First-principles data

HSE06 on r2SCAN+rVV10 geometries gives a two-layer heterojunction with InSe above and polar α-In2Se3 below (1×1 stacked on 1×1, lattice mismatch accommodated by straining the polar layer, when its dipole moment, initially directed away from InSe, is reversed) (remark: not checked against measurements) a variation of the average electric potential at the InSe atomic positions, measured from the corresponding polar-layer average of 1.346 V.